{"formula": "K6CuSi2O8", "sg": "P-1, #2", "case": "P atom occupying an O lattice site (P(O)) (site 4 of 4), sublattice concentration 1/16", "xc": "DFT (PBEsol)", "largest on-site spin moment [Bohr magnetons]": 0.536}
{"formula": "CrAsTe", "sg": "Pca21", "case": "(100) surface, 6.3 Å film", "xc": "SCAN+rVV10", "largest on-site spin moment [Bohr magnetons]": 3.386}
{"formula": "Li3CeBi2", "sg": "P-3m1, #164", "xc": "DFT (r2SCAN)", "largest on-site spin moment [Bohr magnetons]": 1.056}
{"formula": "Cs2HfF4Cl2", "sg": "C2/m, #12", "case": "neutral Cl vacancy (V(Cl)), 36-atom supercell", "xc": "HSEsol", "remark": "doubtful: differences from other cells or methods may come from unequal k-meshes, smearings or other settings", "largest on-site spin moment [Bohr magnetons]": 0.129}
{"formula": "ZrVS4", "sg": "Pc", "case": "(010) surface, 6.0 Å film", "xc": "DFT (PBEsol)", "largest on-site spin moment [Bohr magnetons]": 0.881}
{"formula": "MnSb2S4", "sg": "P-1, #2", "xc": "r2SCAN+rVV10", "remark": "not the ground state", "largest on-site spin moment [Bohr magnetons]": 4.451}
{"formula": "CrSbSe", "sg": "P213", "case": "(001) surface, 9.4 Å film", "xc": "hybrid DFT (HSE06)", "largest on-site spin moment [Bohr magnetons]": 3.420}
{"formula": "TaMoSe2Te2", "sg": "P3m1, #156", "xc": "HISS", "remark": "doubtful", "largest on-site spin moment [Bohr magnetons]": 0.620}